Calculated properties

formula, system, theory, remark, result
nitrided SiO2 on the 4H-SiC{0001} faces, C atom (bonded to 4 Si at 1.88 to 1.91 Å; 2.8 Å from the defect's centre; 1.3 Å into the 4H-SiC from the interface at the Si face (0001) of 4H-SiC) at interstitial H (charge 0; spin moment 1 μB; 1.5 Å into the amorphous SiO2 from the interface at the Si face (0001) of 4H-SiC) in a stack, PBEsol ΔSCF on HSE06 geometries, atoms' shifts narrowly missed their lab check; one small model of the interface; includes a wider rearrangement of the stack; atoms move off their sites, initial-state part of the C 1s shift (relative to the same atom without the defect) 1.55 eV; final-state (screening) part of the C 1s shift (relative to the same atom without the defect) -0.17 eV
"hydroxylated monoclinic HfO2(-111), with 2.3 terminal OH and 2.3 bridging OH per nm²", "C atom (in C4H12N2Sb; bonded to 3 H and N; 1.1 Å above the adsorbate-free surface's top heavy atom; one of 3 alike) of the adsorbed product of the step O-H* + Sb(NMe2)3 → O-Sb(NMe2)2* + HNMe2, coverage 0.76 per nm²", r2SCAN ΔSCF on r2SCAN+rVV10 geometries, not checked against measurements; the product may have lower forms, initial-state part of the C 1s shift (relative to C bonded to 3 H and N in gaseous Sb(NMe2)3) 1.08 eV
clean (111) surface of aluminum, "C atom (in C12H10Co2O6; bonded to H, C and 2 Co) of reacted dicobalt hexacarbonyl tert-butylacetylene (rearranged), surface concentration Γ = 0.91 nm⁻²", r2SCAN ΔSCF on r2SCAN+rVV10 geometries, not checked against measurements; other products may be lower, "initial-state part of the C 1s shift (relative to C bonded to H, C and 2 Co in gaseous CCTBA, after adding the adsorbate-free surface's work function) -0.23 eV"
pristine p(2×2)-reconstructed Si(100) with buckled dimers, "C atom (in C6H7; bonded to H and 2 C; one of 4 alike) of reacted Pt(MeCp)Me3 (split into C8H13Pt (on Si) and CH3 (on Si)), surface concentration Γ = 0.85 nm⁻²", r2SCAN ΔSCF on r2SCAN+rVV10 geometries, not checked against measurements; other products may be lower, "initial-state part of the C 1s shift (relative to C bonded to H, 2 C and Pt in gaseous Pt(MeCp)Me3, a mean over 4 such atoms) 0.89 eV"